Simulation summary

When Au2Ga3Zn (Pn-3m, #224) is calculated with PET-OMAD-S (machine-learned potential), the volume is 18.4 Å³ per atom.
When Cd3ZnS3Te (Amm2) is calculated with HSE06 (remark: doubtful: the gap is so narrow that the bands may be crossed or inverted), the calculated smallest direct gap is 0.423 eV.